hydroxylated α-cristobalite SiO2(101) with 4.9 single silanols per nm², reaction O-Hf(NEtMe)3* + iPrOH → O-Hf(NEtMe)2(OiPr)* + HNEtMe (co-reactant's ligand exchange; following O-H* + Hf(NEtMe)4 → O-Hf(NEtMe)3* + HNEtMe; the grafted Hf is bonded to one O and one OH of the surface), 1.63 nm² surface cell by rev-vdW-DF2//r2SCAN+rVV10 (remark: r2SCAN+rVV10 missed its lab check on barriers; the saddle covers only part of the step) => activation energy from the adsorbed state 0.34 eV, ETS − E(separated reactants) -0.63 eV, ΔE‡_rev (adsorbed products) 0.36 eV, overall activation energy, largest rise from any state to a later one, with desorption included 0.49 eV
freestanding (100)-oriented HfO2 thin film 6 cation layers thick, cut from the ferroelectric orthorhombic Pca2_1 phase, c as the polar axis, 2 O removed from each side per 25 Å² cell, 2 F added for every O removed by r2SCAN+rVV10 (remark: not checked against measurements; the k-mesh can miss a band edge) => χ (bulk CBM, two-surface average) 4.47 eV